Computed values

With PBEsol, we obtain for Nb on the Ti site in WTiZr3Si3 (space group No. 188) (1 out of 4) a substitution energy of 0.18 eV.
Calculations on the (101) surface of NbSn2 (space group I4/mcm) (6.5 Å film) with LDA (remark: doubtful: the cells may differ in a second way, such as a distortion that only some of them made, so their differences needn't come from the stated change) yield a work function of 4.33 eV.
Calculations on Ni6Pt2Co3Fe (space group No. 71) with r2SCAN+rVV10 yield a density of states within about 0.4 eV of the Fermi level of 0.812 states/eV per atom, a spin polarisation near the Fermi level of -64.71 % and a largest spin moment on one atom of 3.138 μB.
Calculations on the barite-type KBF4(100) surface (4.3 Å thick layer) with HISS yield a calculated band gap of 10.60 eV.
Calculations on Ti3Nb3GeSi2 (space group P-62m) with r²SCAN yield an elastic constant C33 of 250.4 GPa, an elastic constant C44 of 105.5 GPa, a Poisson's ratio (Hill average) of 0.279, a longitudinal speed of sound in a polycrystal of 6.820 km/s, a transverse speed of sound in a polycrystal of 3.775 km/s and an elastic Debye temperature of 496.4 K.
Calculations on the Au2PtMg3(101) surface (space group No. 123) (9.1 Å thick layer) with r²SCAN yield a work function of 3.81 eV.
Calculations on a neutral Ba-on-Ir antisite in BaIr2Ga9 (space group P6/mmm) (24-atom cell) with LDA yield a density of states within about 0.4 eV of the Fermi level of 0.402 states/eV per atom.
Calculations on Pb on the In site in SnInY4C2 (space group No. 187) (1 out of 4) with rev-vdW-DF2 (remark: doubtful: it includes the strain energy of another functional's geometry) yield a substitution energy of -0.53 eV.
With r²SCAN, we obtain for a neutral interstitial N atom in TiTe (space group No. 109) (36-atom host supercell, Ti-rich regime) a formation energy of -0.33 eV.
Calculations on the La2NSeF(110) surface (space group No. 12) (7.6 Å thick layer) with HISS (remark: doubtful: the cells may differ in a second way, such as a distortion that only some of them made, so their differences needn't come from the stated change) yield an ionization energy of 4.28 eV.
With HSE06, we obtain for In on the Ag site in Ag2O3 (space group No. 43) (1 out of 12) a calculated widest gap near the Fermi level of 1.582 eV and a calculated gap between filled and empty levels of 1.582 eV.
With SG4, we obtain for Ga2ZnPt3Zr3 (space group No. 38) a calculated band gap of 0.00 eV.